Computed values

PBEsol+D3(BJ) run on Mg2SiO4 [P-3m1], -1.6% biaxial strain in the (0001) plane finished: me* = 0.40 m_e
PBEsol run on NaHg₂GaS₄ [I4̄2m] finished: me* = 0.12 m_e
r2SCAN run on MgLa₂SiS₆ [R3̄] finished: me* = 0.82 m_e
HSE06 run on MgBeSi₂P₄ [I4̄] finished: me* = 0.36 m_e
SCAN+rVV10 run on zircon-type yttrium vanadate, +2% (100) biaxial strain finished: me* = 1.17 m_e
HSE06+D3 run on C5FeO5 [C2/c], at 1 GPa (remark: doubtful: two programs disagree under rVV10) finished: me* = 3.16 m_e
GLLB-SC run on ordered Ga₀.₅Al₀.₅N [Pca2₁] finished: me* = 0.27 m_e
r2SCAN+D3(BJ)-ATM run on C₁₆F₈I₂ [P2₁/c], under 8 GPa finished: me* = 2.03 m_e
r2SCAN+D4 run on C₉H₃BCl₄F₂N₂ [P1̄], under 3 GPa finished: me* = 2.22 m_e
HSE06+D3 run on C₃H₁₂GaN [R3m], under 2 GPa (remark: doubtful) finished: me* = 1.91 m_e
vdW-DF3-opt2 run on MgCd₂HgS₄ [I4̄2m], +0.8% [100] uniaxial strain finished: me* = 0.13 m_e
PBEsol run on CuBS₂ [P2₁], -0.75% [001] uniaxial strain finished: me* = 0.71 m_e
HSEsol+SOC run on Pb₃O₄ (trilead tetraoxide) [Pbam], +1% [100] uniaxial strain finished: me* = 0.45 m_e
r2SCAN+D3(BJ) run on PbZn₂O₃ [Immm], under 10 GPa finished: me* = 0.93 m_e
PBEsol+D3 run on Li₂BeSiTe₄ [P1], under biaxial strain of +4.5% in the (001) plane, other dimensions fixed finished: me* = 0.46 m_e
LDA run on PSnF₇ [P1̄] finished: me* = 1.30 m_e
WC run on chalcopyrite magnesium germanium diarsenide, under 1 GPa finished: me* = 0.06 m_e
r2SCAN run on Na₂MnSiSe₄ [P4̄] (remark: doubtful: it relaxed to a cell whose proportions differ from the given one's by over 8%) finished: me* = 2.91 m_e
sX-LDA run on Ba₂ZnO₃ [P3̄m1] finished: me* = 0.63 m_e
r2SCAN+D3(BJ) run on beta-divanadium pentoxide (remark: doubtful) finished: me* = 1.09 m_e
PBEsol run on BeCu2F4 [I-42m] (remark: doubtful: the gap is so narrow that the bands may be inverted) finished: me* = 0.72 m_e
LDA run on C₄O₂S₄ [P2₁/c], under 1 GPa finished: me* = 1.89 m_e
r2SCAN+D3(BJ)-ATM run on C₆BrCl₂N₃O₆ [C2], under 1.5 GPa (remark: doubtful) finished: me* = 6.41 m_e
r2SCAN+D3(BJ) run on SiCl₂F₃I [Cmce], under 1 GPa finished: me* = 1.58 m_e
HSE06 run on C₁₀H₁₄O₄Pt [P1̄] (remark: doubtful) finished: me* = 2.58 m_e
r2SCAN run on Ga₂O₃ (gallium sesquioxide) [C2/m] finished: me* = 0.27 m_e; vs experiment: Ga2O3 (β, C2/m): electron mass = 0.28 m_e
HLE17 run on GaO (gallium(II) oxide) [P4₁2₁2] finished: me* = 0.77 m_e
r2SCAN run on Zn3HgSSe3 [Pm] finished: me* = 0.11 m_e
PBEsol run on Ag₈SiGe₃S₁₂ [P1] finished: me* = 0.18 m_e
r2SCAN run on B₂Al₅P₇ [R3m], under 8 GPa finished: me* = 0.37 m_e
LDA run on AuAl₂S₃I [Cm] finished: me* = 0.20 m_e
r2SCAN+D4 run on C₁₆H₄Br₄N₄ [P1̄], +3.6% (100) biaxial strain finished: me* = 2.66 m_e